DFT results

At the r²SCAN level, a neutral H interstitial in ScCu2O4 (space group I41/a) (28-atom cell, from the pure elements) shows a defect formation energy of -0.22 eV.
At the LDA level, a neutral Br vacancy in a sheet of AgBrCl (36-atom cell, from the pure elements) (remark: doubtful: it includes the strain energy of another functional's geometry) shows a defect formation energy of 1.16 eV.
According to TM, a neutral Sr vacancy in MoSrF$_{6}$ (space group No. 225) (32-atom cell, from the pure elements) (remark: doubtful: it includes the strain energy of another functional's geometry) has a defect formation energy of 6.60 eV.
According to AM05, a neutral Cu-on-Pd antisite in InCuPd$_{2}$ (space group No. 123) (32-atom cell, from the pure elements) (remark: doubtful: it includes the strain energy of another functional's geometry) has a defect formation energy of 0.93 eV.
At the PET-OMat-S (machine-learned potential) level, a neutral Br vacancy in HgBr2 (space group P-3m1) (27-atom cell, Br-rich) (remark: doubtful: it includes the strain energy of another functional's geometry) shows a defect formation energy of 1.44 eV.
According to PET-OMat-S (machine-learned potential), the neutral B self-interstitial in Al$_{2}$B$_{4}$N$_{5}$As (space group No. 146) (48-atom cell, from the pure elements) has a defect formation energy of 1.95 eV.
According to optB88-vdW, the neutral Pt self-interstitial in Pt$_{3}$ScLa$_{2}$Si$_{4}$ (space group No. 115) (30-atom cell, from the pure elements) (remark: doubtful: it includes the strain energy of another functional's geometry) has a defect formation energy of 1.50 eV.
According to LDA, a neutral Ga vacancy (site 6 of 6) in Ga$_{6}$As$_{5}$Sb (space group No. 6) (48-atom cell, from the pure elements) (remark: doubtful: it includes the strain energy of another functional's geometry) has a defect formation energy of 2.72 eV.
According to PET-OMat-S (machine-learned potential), a neutral Cd vacancy (site 4 of 5) in ZnCd$_{5}$Se$_{4}$Te$_{2}$ (space group No. 8) (36-atom cell, from the pure elements) has a defect formation energy of 2.60 eV.
At the r²SCAN level, a neutral Ir vacancy in IrCaSr$_{2}$ (space group No. 62) (32-atom cell, from the pure elements) shows a defect formation energy of 1.08 eV.
At the AM05 level, a neutral Zr vacancy (site 4 of 4) in TiZr$_{4}$HfN$_{6}$ (space group No. 6) (24-atom cell, from the pure elements) (remark: doubtful: it includes the strain energy of another functional's geometry) shows a defect formation energy of 3.75 eV.
According to r²SCAN, a neutral Ag vacancy (next to 12 Ag) in Ag$_{7}$Cr (space group No. 225) (32-atom cell, Cr-rich) has a defect formation energy of 0.98 eV.
At the HSE06 level, neutral interstitial B in Ag$_{2}$Au$_{9}$Sr$_{3}$ (space group No. 12) (28-atom cell, from the pure elements) (remark: doubtful: it includes the strain energy of another functional's geometry) shows a defect formation energy of 2.12 eV.
According to HSE06, neutral interstitial Cu in ordered Sn$_{0.125}$Si$_{0.875}$ (space group No. 11) (32-atom cell, Si-rich) (remark: doubtful: it includes the strain energy of another functional's geometry) has a defect formation energy of 1.52 eV.
At the r²SCAN level, a neutral As vacancy (site 2 of 2) in Ga$_{4}$NAs$_{3}$ (space group No. 38) (32-atom cell, from the pure elements) shows a defect formation energy of 1.91 eV.
At the SOGGA level, neutral interstitial Kr in ZrMg$_{3}$ (space group No. 123) (48-atom cell, Zr-rich) shows a defect formation energy of 5.97 eV.